DFT results

Q: What does transition-state theory on RPBE//r2SCAN+rVV10 give for the etch step (*O)3Si(CH3) + HCl(g) → (*O)2SiCl(CH3) + *OH (HCl breaking the Si-O back bond) on α-cristobalite SiO$_{2}$(101) surface with 4.9 single silanols/nm² (computational cell spanning 1.63 nm² in the surface plane) (remark: r2SCAN+rVV10 missed its lab check on barriers)?
A: The log10 of the rate of crossing the barrier in s⁻¹ (from the gas at 1 Torr, per free site, 25 °C) is -29.9, the log10 of the rate of crossing the barrier in s⁻¹ (from the gas at 1 Torr, per free site, 250 °C) is -16.2 and the log10 of the rate of crossing the barrier in s⁻¹ (from the gas at 1 Torr, per free site, 600 °C) is -8.7.

Task: estimate the PBEsol + Landauer transport result for the bcc Ta(110) / fcc Al(111) junction (listed from the bottom up, matched at 5:6 surface cells, strained by up to 2.3%, each crystal's close-packed rows turned from the last one's by 19°) (remark: the same calculation in r2SCAN missed its lab check; an idealized interface).
Answer: specific resistance 0.995 fΩ m², mean electron reflection probability (incident from the lower Ta) 64.3 %, mean electron reflection probability (incident from the upper Al) 59.0 % and Landauer conductance per area 0.6199 ×10¹⁵ S/m²

Task: estimate the r²SCAN result for a Zn atom (neighbours O at 1.94, 1.98 and 2.00 Å; nearest metal Ga at 2.80 Å; 1.84 Å from the defect) at an O vacancy (charge +1; the missing O was bonded to 1 Ga and 2 Zn; nearest metals Zn at 1.8 Å, Ga at 1.9 Å, Zn at 2.3 Å, Zn at 3.5 Å and Zn at 3.6 Å) in amorphous In-Ga-Zn oxide (In:Ga:Zn = 1:1:4) (remark: a learned potential made the glass; this form is never the stable one in HSE06).
Answer: net s spin on the atom (in its PAW sphere) 0.039 electrons, net p spin on the atom (in its PAW sphere) 0.043 electrons and net d spin on the atom (in its PAW sphere) 0.006 electrons

Q: What does ωB97M-V//ωB97X-D3(BJ) give for gaseous Ta(NtBu)(NEt2)3 (name: (tert-butylimido)tris(diethylamido)tantalum (TBTDET)) (remark: the ion is at best metastable)?
A: The Ta 5d share of the extra electron's orbital in the relaxed anion is 72 %, the Ta 6s share of the extra electron's orbital in the relaxed anion is 10 %, the N 2p share of the extra electron's orbital in the relaxed anion is 6 % and the root-mean-square radius of the extra electron's orbital in the relaxed anion is 1.8 Å.

Q: What does r²SCAN give for a Zn atom (bonded to 4 O and 1 H; to 4 O without the defect; 1.81 Å from the defect) at interstitial H (charge -1; as H on metal; nearest metals Zn at 1.7 Å, Zn at 1.8 Å, In at 3.1 Å, In at 3.4 Å and Zn at 3.7 Å) in underdense amorphous InGaZnO$_{4}$ of density 5.24 g/cm³ (remark: such values missed their lab check; a learned potential made the glass; the structure isn't a minimum in HSE06; usually not the lowest form at this charge; includes a lasting rearrangement of the glass)?
A: The quadrupole coupling C_Q of ⁶⁷Zn is -15.7 MHz and the field-gradient asymmetry η is 0.77.

Task: estimate the r2SCAN+rVV10 result for rutile TiO2 with 2 La for Ti and 2 interstitial H in 8 formula units (lowest arrangement found, stress-free, space group P-1, the ideal rutile cell's axes a ≤ b) (remark: not checked against measurements; the rutile cell is probably only metastable; the rutile cell is partly reconstructed).
Answer: lattice constant a 5.052 Å, lattice constant b 5.326 Å, lattice constant c 3.017 Å, volume per formula unit 39.30 Å³ and largest deviation of a cell angle from 90° 13.9 degrees

Task: estimate the r2SCAN (VASP) result for the Ga-on-Si substitutional defect at the (0001)-plane I3 (T2) SF in silicon (P6$_{3}$/mmc, no. 194) (net charge -1, measured from its energy on the bulk site) (remark: not checked against measurements).
Answer: site energy (1.2 Å from the fault's middle, in hexagonal stacking) 0.007 eV, site energy (2.0 Å from the fault's middle, in cubic stacking) 0.027 eV, site energy (4.3 Å from the fault's middle, in cubic stacking) 0.027 eV, site energy (5.1 Å from the fault's middle, in hexagonal stacking) 0.007 eV and site energy (13.8 Å from the fault's middle, in hexagonal stacking) 0.000 eV

Task: estimate the r2SCAN + transition-state theory with r2SCAN vibrations result for Al$_{3}$Pt$_{2}$ (P$\bar{3}$m1, no. 164) (Pt-rich by 0.2 at.%) (remark: this method missed its lab check on diffusion in compounds; a lower path may exist).
Answer: Arrhenius activation energy at 300 °C of the net-transport (not tracer) diffusivity of Pt (along c) 2.08 eV, log10 of the net-transport (not tracer) diffusivity of Pt in cm²/s at 100 °C (along c) -35.4, log10 of the net-transport (not tracer) diffusivity of Pt in cm²/s at 300 °C (along c) -25.5, log10 of the net-transport (not tracer) diffusivity of Pt in cm²/s at 400 °C (along c) -22.8, prefactor of the net-transport (not tracer) diffusivity of Pt (along c) 5e-08 cm²/s and activation volume of the net-transport (not tracer) diffusivity of Pt (along c) 2.41 atomic volumes